Simulation summary

amorphous TiO2 with 4.1 OH per nm², reaction MoO2Cl2 → MoO2Cl* + Cl*, 1.46 nm² cell
functional: r²SCAN+rVV10
remark: one patch of a glass that a learned potential made
length of the new Mo-O bond in the product: 2.10 Å
length of the new Cl-Ti bond in the product: 2.25 Å

amorphous SiO2 with 4.1 F per nm², reaction MoCl5 → MoCl4* + Cl* (opening one of the surface's Si-O bonds), 1.45 nm² cell
functional: r²SCAN+rVV10
remark: one patch of a glass that a learned potential made; the slab has a lower form
length of the new Mo-O bond in the product: 1.85 Å
length of the new Cl-Si bond in the product: 2.02 Å

β-Si₃N₄(0001) with surface group densities of 6.0 nm⁻² (OH) and 6.0 nm⁻² (NH), reaction Mo(CO)6 → Mo(CO)5* + CO, simulation cell cross-section 1.50 nm²
functional: r²SCAN+rVV10
remark: the slab has a lower form
length of the new Mo-O bond in the product: 2.33 Å

hydroxylated monoclinic ZrO2(-111), with 4.5 bridging OH per nm², reaction O-H* + MoO2Cl2 → O-MoO2Cl* + HCl, 1.33 nm² cell
functional: r²SCAN+rVV10
length of the new Mo-O bond in the product: 1.78 Å

Cu₂O(100) with 5.6×10¹⁴ cm⁻² bridging OH (copper native oxide model), reaction MoO2Br2 → MoO2Br* + Br* (with one of the surface's OH pulled off it and onto the Mo), simulation cell cross-section 1.43 nm²
functional: r²SCAN+rVV10
length of the new Mo-O bond in the product: 1.87 Å
length of the new Br-Cu bond in the product: 2.30 Å

a-Ta₂O₅ (4.7 OH/nm²), reaction O-H* + Mo(NMe2)4 → O-Mo(NMe2)3* + HNMe2 (with further changes of bonds; Mo(NMe2)4 = tetrakis(dimethylamido)molybdenum), simulation cell cross-section 1.27 nm²
functional: r²SCAN+rVV10
remark: one patch of a glass that a learned potential made; other bonds change too; the slab has a lower form
length of the new Mo-O bond in the product: 1.93 Å

hydroxylated rutile-SnO₂(110) carrying 4.7 terminal OH nm⁻² and 4.7 bridging OH nm⁻², reaction O-H* + MoO2Cl2 → O-MoO2Cl* + HCl (first ligand exchange), periodic surface cell, 1.29 nm²
functional: r²SCAN+rVV10
remark: sensitive to the slab's thickness
length of the new Mo-O bond in the product: 1.86 Å

amorphous HfO2 with 6.7 OH per nm², reaction O-H* + MoF6 → O-MoF5* + HF (with that O pulled off the surface), 1.19 nm² cell
functional: r²SCAN+rVV10
remark: one patch of a glass that a learned potential made; other bonds change too
length of the new Mo-O bond in the product: 1.67 Å

a-InGaZnO₄ (6.9 OH/nm²), reaction MoO2Cl2 → MoO2Cl* + Cl*, simulation cell cross-section 1.16 nm²
functional: r²SCAN+rVV10
remark: one patch of a glass that a learned potential made; the slab has a lower form
length of the new Mo-O bond in the product: 1.85 Å
length of the new Cl-Ga bond in the product: 2.18 Å

bare bixbyite In2O3(111), reaction MoO2Cl2 → MoO2Cl* + Cl* (dissociative adsorption), periodic surface cell, 1.78 nm²
functional: r²SCAN+rVV10
length of the new Mo-O bond in the product: 1.88 Å
length of the new Cl-In bond in the product: 2.62 Å

Si(111), with one OH on each top Si atom, reaction O-H* + MoO2Cl2 → O-MoO2Cl* + HCl (first ligand exchange), periodic surface cell, 1.15 nm²
functional: r²SCAN+rVV10
length of the new Mo-O bond in the product: 1.82 Å

Si0.5Ge0.5(100), with OH on each dimer's Si and H on its Ge, on alternate sides of the row, reaction O-H* + MoO2Cl2 → O-MoO2Cl* + HCl (first ligand exchange), periodic surface cell, 1.22 nm²
functional: r²SCAN+rVV10
remark: one random arrangement of the alloy
length of the new Mo-O bond in the product: 1.83 Å

amorphous WO3 with 4.1 OH per nm² (a model of tungsten's native oxide), reaction Mo(NtBu)2(NMe2)2 → Mo(NtBu)2(NMe2)* + NMe2* (Mo(NtBu)2(NMe2)2 = bis(tert-butylimido)bis(dimethylamido)molybdenum), 1.46 nm² cell
functional: r²SCAN+rVV10
remark: one patch of a glass that a learned potential made
length of the new Mo-O bond in the product: 1.96 Å
length of the new N-W bond in the product: 1.96 Å

TiN(111), with a full layer of O in the places of the next N, and H on one O in three, reaction O-H* + MoCp2H2 → O-MoH2(C5H5)* + CpH (MoCp2H2 = bis(cyclopentadienyl)dihydridomolybdenum), 0.93 nm² cell
functional: r²SCAN+rVV10
length of the new Mo-O bond in the product: 2.35 Å

hydroxyl-covered α-Al₂O₃(0001) surface bearing 15.3 bridging OH groups nm⁻², reaction O-H* + O-MoF5* → (O)2MoF4* + HF (later ligand exchange; following O-H* + MoF6 → O-MoF5* + HF; the grafted Mo is bonded to one O of the surface), periodic surface cell, 1.37 nm²
functional: r²SCAN+rVV10
length of the new Mo-O bond in the product: 1.80 Å